Computed values

Calculations on Mo self-diffusion along the Σ3 (111)[1-10] symmetric tilt grain boundary in bcc Mo with RPBE (remark: the same calculation in r2SCAN missed its lab check) yield an activation energy including any defect formation (along [1-10]) of 1.51 eV, an activation energy including any defect formation (along [11-2]) of 1.51 eV and an activation energy in the easiest direction minus the bulk's of -2.44 eV.
Calculations on gold grain boundary diffusion in fcc copper at the Σ9 (221)[1-10] symmetric tilt GB with DFT-PBEsol (remark: the same calculation in r2SCAN missed its lab check; may depend on the cell's width) yield an activation energy including any defect formation (along [1-10]) of 1.02 eV, an activation energy in the easiest direction minus the bulk's of -0.91 eV and an activation energy in the easiest direction minus the bulk's, plus the segregation energy of -1.13 eV.
With DFT (r2SCAN), we obtain for Al diffusion along the coincidence interface of Cu(111) with Ta-terminated WC-type TaN(0001) (periodic interface cell with 4:3 surface cells, 30° between the lattices, TaN strain -0.6% × -0.6%) (remark: this method missed its lab check; an idealized interface) an activation energy including any defect formation (along [-101]) of 1.19 eV and an activation energy including any defect formation (along [1-21]) of 1.19 eV.
Calculations on H diffusion along the coincidence interface of Ru(0001) with Ti-terminated TiN(111) (matched at 16:13 surface cells, rotated by 13.9°, TiN strained by 0.3% and 0.3%) with DFT (r2SCAN) (remark: this method missed its lab check; an idealized interface) yield an activation energy including any defect formation (along [2-1-10]) of 0.66 eV, an activation energy including any defect formation (along [01-10]) of 0.66 eV, an activation energy in the easiest direction minus the bulk's of 0.14 eV and an activation energy in the easiest direction minus the bulk's, plus the segregation energy of -0.38 eV.
Calculations on diffusion of S through the fcc Ag lattice with RPBE (remark: the same calculation in r2SCAN missed its lab check) yield an activation energy including any defect formation of 0.90 eV.
Calculations on Au self-diffusion along the Σ11 (113)[1-10] symmetric tilt grain boundary in fcc Au with DFT-PBEsol (remark: the same calculation in r2SCAN missed its lab check) yield an activation energy including any defect formation (along [1-10]) of 0.80 eV and an activation energy including any defect formation (along [33-2]) of 1.18 eV.
With DFT (r2SCAN), we obtain for Rh self-diffusion along the coherent interface of Rh(111) with Ru(0001) (matched at 1:1 surface cells, rotated by 0°, Ru strained by -0.6% and -0.6%) (remark: this method missed its lab check; an idealized interface) an activation energy including any defect formation (along [-101]) of 3.64 eV, an activation energy including any defect formation (along [1-21]) of 3.64 eV and an activation energy in the easiest direction minus the bulk's of -0.07 eV.
With RPBE, we obtain for Mo self-diffusion along the coincidence interface of Mo(110) with bcc Ta(110) (CSL-type match of 9:8 surface cells, in-plane rotation 19.5°, Ta strain 1.1% and 1.1%) (remark: the same calculation in r2SCAN missed its lab check; an idealized interface; metastable, as the host can rebuild around the defect; an atom of the conductor has entered the other material) an activation energy including any defect formation (along [-111]) of 4.28 eV and an activation energy including any defect formation (along [1-12]) of 4.28 eV.
With DFT (r2SCAN), we obtain for O diffusion in bulk hcp Ru (remark: this method missed its lab check) an activation energy including any defect formation of 1.13 eV.
Calculations on diffusion of N through the fcc Rh lattice with RPBE (remark: the same calculation in r2SCAN missed its lab check) yield an activation energy including any defect formation of 1.13 eV.
With DFT (r2SCAN), we obtain for O diffusion along the coincidence interface of Rh(111) with Ti-terminated TiN(111) (matched at 16:13 surface cells, rotated by 13.9°, TiN strained by -0.4% and -0.4%) (remark: this method missed its lab check; an idealized interface) an activation energy including any defect formation (along [-101]) of 1.40 eV, an activation energy including any defect formation (along [1-21]) of 1.40 eV, an activation energy in the easiest direction minus the bulk's of -0.13 eV and an activation energy in the easiest direction minus the bulk's, plus the segregation energy of -2.91 eV.
With DFT-PBEsol, we obtain for C diffusing along a symmetric Σ5 (210)[001] tilt boundary in BCC niobium (remark: the same calculation in r2SCAN missed its lab check) an activation energy including any defect formation (along [001]) of 1.54 eV, an activation energy including any defect formation (along [1-20]) of 2.17 eV, an activation energy in the easiest direction minus the bulk's of 0.10 eV and an activation energy in the easiest direction minus the bulk's, plus the segregation energy of -0.84 eV.
Calculations on O diffusion along the coincidence interface of Cu(111) with bcc Ta(110) (matched at 14:10 surface cells, rotated by 10.2°, Ta strained by 3.1% and -2.7%) with DFT (r2SCAN) (remark: this method missed its lab check; an idealized interface) yield an activation energy including any defect formation (along [-101]) of 1.80 eV, an activation energy including any defect formation (along [1-21]) of 1.80 eV, an activation energy in the easiest direction minus the bulk's of 1.20 eV and an activation energy in the easiest direction minus the bulk's, plus the segregation energy of -3.03 eV.
With DFT (r2SCAN), we obtain for Mo self-diffusion along the coincidence interface of Mo(110) with Ti-terminated TiN(111) (periodic interface cell with 14:13 surface cells, 0.8° between the lattices, TiN strain 0.2% × -2.7%) (remark: this method missed its lab check; an idealized interface) an activation energy including any defect formation (along [-111]) of 3.84 eV, an activation energy including any defect formation (along [1-12]) of 3.84 eV and an activation energy in the easiest direction minus the bulk's of -0.57 eV.
Calculations on Ti self-diffusion in bulk hcp Ti with RPBE (remark: the same calculation in r2SCAN missed its lab check) yield an activation energy including any defect formation of 2.68 eV.
With DFT (r2SCAN), we obtain for Cu self-diffusion along the coincidence interface of Cu(111) with N-terminated TiN(111) (periodic interface cell with 4:3 surface cells, 30° between the lattices, TiN strain -2.4% × -2.4%) (remark: this method missed its lab check; an idealized interface; may depend on the cell's width) an activation energy including any defect formation (along [-101]) of 0.77 eV, an activation energy including any defect formation (along [1-21]) of 0.77 eV and an activation energy in the easiest direction minus the bulk's of -1.19 eV.